First-principles data

* Sn2Si4GeC (space group Pm), at 3 GPa: DFT (PBEsol) density of electronic states g(E) within roughly 0.2 eV on either side of the Fermi level 0.135 states/eV per atom
* Ni₂Ge (space group #194), uniaxial strain ε = +1.6% along [11-20]: v2-sregTM density of electronic states g(E) within roughly 0.2 eV on either side of the Fermi level 0.608 states/eV per atom
* In₄N₂PAs (space group #156): DFT (PBEsol) density of electronic states g(E) within roughly 0.2 eV on either side of the Fermi level 0.152 states/eV per atom
* TiTa₇ (space group #123), uniaxial strain ε = -1% along [001]: r2SCAN meta-GGA density of electronic states g(E) within roughly 0.2 eV on either side of the Fermi level 1.433 states/eV per atom, elastic strain energy 0.811 meV atom⁻¹, uniaxial stress (tension positive) -1.343 GPa
* CaOsFeP₂ (space group #119): DFT-LDA density of electronic states g(E) within roughly 0.2 eV on either side of the Fermi level 0.398 states/eV per atom
* ordered In₂Se₀.₅S₀.₅ (space group #38), (001)-plane biaxial strain: +0.5%: r2SCAN+SOC density of electronic states g(E) within roughly 0.2 eV on either side of the Fermi level 0.209 states/eV per atom
* Ta₂Ge (space group #139), in the unit cell of Ta₂Sn: r2SCAN+SOC density of electronic states g(E) within roughly 0.2 eV on either side of the Fermi level 0.411 states/eV per atom, mean magnitude of the group velocity on the Fermi surface 5.335 10⁵ m/s
* TiSn₂Se₆, atomically thin sheet: DFT-LDA density of electronic states g(E) within roughly 0.2 eV on either side of the Fermi level 0.232 states/eV per atom